formula & symmetry & case & theory & remark & result \\
\hline
HfCuSiAs & P4/nmm & +0.75% shear strain between [001] and [100] & PET-OMAD-S (machine-learned potential) & - & strain energy per atom 0.166 meV per atom; stress in shear 0.483 GPa \\
orthorhombic N2 S1 Ti2 & Cmc2$_{1}$ & +2% uniaxial strain along [001] & GGA-PBEsol & - & strain energy per atom 1.625 meV per atom; applied uniaxial stress (σ > 0 for tension) 1.533 GPa \\
trigonal Ag1 La1 O8 S1 Se1 & P3m1 & +2.4% biaxial strain in the (0001) plane & GGA-PBEsol & - & strain energy per atom 4.404 meV per atom; mean in-plane normal stress in the tension-positive convention 1.901 GPa \\
monoclinic Pb2 S1 Sn1 Sr1 Te3 & Pm & +2% uniaxial strain along [100], other dimensions held & GGA-PBEsol & - & strain energy per atom 2.454 meV per atom; applied uniaxial stress (σ > 0 for tension) 1.226 GPa \\
orthorhombic Ca1 Cu1 O2 & Cmmm & +0.5% uniaxial strain along [001] & HSE06 & - & strain energy per atom 0.186 meV per atom; applied uniaxial stress (σ > 0 for tension) 0.972 GPa \\
PbSnTeSe & Pmm2 & -0.5% uniaxial strain along [100] & r²SCAN & - & strain energy per atom 0.093 meV per atom; applied uniaxial stress (σ > 0 for tension) -0.223 GPa \\
chalcopyrite AgAlSe$_{2}$ & - & -1% biaxial strain in the (001) plane & GGA-PBEsol & - & strain energy per atom 0.866 meV per atom; mean in-plane normal stress in the tension-positive convention -0.571 GPa \\
hexagonal Co1 In1 Ni2 Sb1 & P-6m2 & +0.75% uniaxial strain along [1-100] & MACE-MPA-0 (machine-learned potential) & - & strain energy per atom 0.330 meV per atom; applied uniaxial stress (σ > 0 for tension) 0.888 GPa \\
monoclinic Ba1 Pt4 Sr3 Te4 & C2/m & +1% uniaxial strain along [010], other dimensions held & r²SCAN & - & strain energy per atom 1.102 meV per atom; applied uniaxial stress (σ > 0 for tension) 1.307 GPa \\
rhombohedral Au1 Mg4 Pt1 Rh2 & R-3m & +0.5% biaxial strain in the (0001) plane & PET-OMAD-S (machine-learned potential) & - & strain energy per atom 0.595 meV per atom; mean in-plane normal stress in the tension-positive convention 1.246 GPa \\
Fe$_{2}$AlB$_{2}$ MAB phase & - & +3.6% shear strain between [100] and [001] & r²SCAN & doubtful & strain energy per atom 6.722 meV per atom; stress in shear 6.595 GPa \\
In6AlSb7 & R3m & -1.5% uniaxial strain along [1-100] & BEEF-vdW & - & strain energy per atom 1.235 meV per atom; applied uniaxial stress (σ > 0 for tension) -0.741 GPa \\
cubic F3 Lu1 & Pm-3m & +2.4% uniaxial strain along [001] & MACE-MPA-0 (machine-learned potential) & - & strain energy per atom 6.481 meV per atom; applied uniaxial stress (σ > 0 for tension) 4.367 GPa \\
monoclinic Cu2 Hf1 Te3 & C2/m & -3.6% uniaxial strain along [100], other dimensions held & BEEF-vdW & - & strain energy per atom 9.396 meV per atom; applied uniaxial stress (σ > 0 for tension) -3.297 GPa \\
orthorhombic Cu3 O5 Sr2 & Immm & -2.25% biaxial strain in the (001) plane, other dimensions held & PET-MAD-S 1.6 (machine-learned potential) & - & strain energy per atom 12.45 meV per atom; mean in-plane normal stress in the tension-positive convention -7.686 GPa \\
cubic perovskite TlNiF$_{3}$ & - & +2% biaxial strain in the (110) plane & MACE-MPA-0 (machine-learned potential) & - & strain energy per atom 4.266 meV per atom; mean in-plane normal stress in the tension-positive convention 2.348 GPa \\
W2AlC & P63/mmc & +3.38% shear strain between [11-20] and [0001] & MACE-MPA-0 (machine-learned potential) & - & strain energy per atom 6.093 meV per atom; stress in shear 4.304 GPa \\
tetragonal Cd1 Hg1 S4 Zn2 & I-42m & -2% uniaxial strain along [001] & r²SCAN & - & strain energy per atom 1.281 meV per atom; applied uniaxial stress (σ > 0 for tension) -0.828 GPa \\
W2TiMoS8 & P3m1 & +1.6% biaxial strain in the (0001) plane & r²SCAN+rVV10 & - & strain energy per atom 7.735 meV per atom; mean in-plane normal stress in the tension-positive convention 4.286 GPa \\
orthorhombic B4 Nb3 & Immm & +0.8% biaxial strain in the (010) plane & PET-MAD-S 1.6 (machine-learned potential) & - & strain energy per atom 2.016 meV per atom; mean in-plane normal stress in the tension-positive convention 3.928 GPa \\
orthorhombic Ca2 O4 Sn1 & Pbam & +3% biaxial strain in the (010) plane & rigid-ion Morse (force field) & - & strain energy per atom 15.16 meV per atom; mean in-plane normal stress in the tension-positive convention 5.961 GPa \\
hexagonal Ag1 Cu7 & P-6m2 & +1.5% biaxial strain in the (10-10) plane & MACE-MPA-0 (machine-learned potential) & - & strain energy per atom 3.146 meV per atom; mean in-plane normal stress in the tension-positive convention 2.568 GPa \\
rhombohedral Hf1 Lu2 O6 Sr1 & R-3 & +1% biaxial strain in the (0001) plane & GGA-PBEsol & - & strain energy per atom 2.551 meV per atom; mean in-plane normal stress in the tension-positive convention 3.028 GPa \\
hexagonal Al1 Cu2 Ti1 & P6$_{3}$/mmc & +1.5% biaxial strain in the (0001) plane & PET-OMat-S (machine-learned potential) & - & strain energy per atom 5.495 meV per atom; mean in-plane normal stress in the tension-positive convention 4.030 GPa \\
Br2 Cd1 & - & isolated sheet, -1% uniaxial strain in its plane, at right angles to a shortest lattice vector & GGA-PBEsol & - & strain energy per atom 0.435 meV per atom; 2D uniaxial stress σ (positive in tension) -0.261 N/m \\
TaNO & C2/m & +0.8% biaxial strain in the (100) plane & r²SCAN & - & strain energy per atom 1.855 meV per atom; mean in-plane normal stress in the tension-positive convention 2.957 GPa \\
tetragonal Ca1 Mn1 P2 W1 & I-4m2 & +2% uniaxial strain along [100] & PET-OMat-S (machine-learned potential) & - & strain energy per atom 1.004 meV per atom; applied uniaxial stress (σ > 0 for tension) 0.840 GPa \\
ZnSiO3 & Ibam & +2% uniaxial strain along [001] & MS1 & - & strain energy per atom 3.446 meV per atom; applied uniaxial stress (σ > 0 for tension) 3.789 GPa \\
monoclinic ordered Ge$_{0.875}$Si$_{0.125}$ & Cm & +2.25% uniaxial strain along [100], other dimensions held & r²SCAN & - & strain energy per atom 5.477 meV per atom; applied uniaxial stress (σ > 0 for tension) 3.671 GPa \\
B2 FeAl & - & +2% uniaxial strain along [110], other dimensions held & SevenNet-l3i5 (machine-learned potential) & - & strain energy per atom 4.996 meV per atom; applied uniaxial stress (σ > 0 for tension) 6.600 GPa \\
rhombohedral N3 Zr4 & R3m & -0.8% biaxial strain in the (0001) plane & r²SCAN & - & strain energy per atom 2.281 meV per atom; mean in-plane normal stress in the tension-positive convention -3.375 GPa \\
tetragonal Al8 Au1 & I4/mmm & +1.5% biaxial strain in the (100) plane, other dimensions held & MACE-MPA-0 (machine-learned potential) & - & strain energy per atom 4.011 meV per atom; mean in-plane normal stress in the tension-positive convention 2.525 GPa \\